- Ca₃AsBr₃ in Pm3̄m: G₀W₀@HSE06 lowest direct HSE06+G0W0 bandgap 3.72 eV, minimum direct gap minus fundamental gap (G0W0 on HSE06) 0.00 eV
- Ba4Bi2O in I4/mmm: G₀W₀@HSE06 lowest direct HSE06+G0W0 bandgap 1.52 eV, minimum direct gap minus fundamental gap (G0W0 on HSE06) 0.00 eV
- β-SrCN2 in R-3m, start: HSE06: G₀W₀@HSE06 lowest direct HSE06+G0W0 bandgap 6.86 eV, minimum direct gap minus fundamental gap (G0W0 on HSE06) 0.98 eV
- rock-salt BaTe in Fm-3m, start: HSE06: G₀W₀@HSE06 lowest direct HSE06+G0W0 bandgap 3.59 eV, minimum direct gap minus fundamental gap (G0W0 on HSE06) 0.43 eV
- Rb$_{2}$Sr$_{2}$NF$_{3}$ in #166, start: HSE06: G₀W₀@HSE06 lowest direct HSE06+G0W0 bandgap 3.23 eV, minimum direct gap minus fundamental gap (G0W0 on HSE06) 0.12 eV
- Sr$_{2}$BN$_{2}$(N$_{3}$) in #12, start: HSE06: G₀W₀@HSE06 lowest direct HSE06+G0W0 bandgap 4.98 eV, minimum direct gap minus fundamental gap (G0W0 on HSE06) 0.24 eV
- β-thorium tetrachloride, start: HSE06: G₀W₀@HSE06 lowest direct HSE06+G0W0 bandgap 7.07 eV, minimum direct gap minus fundamental gap (G0W0 on HSE06) 0.04 eV
- Cs$_{2}$H$_{17}$ in #25: G₀W₀@HSE06 lowest direct HSE06+G0W0 bandgap 6.02 eV, minimum direct gap minus fundamental gap (G0W0 on HSE06) 0.06 eV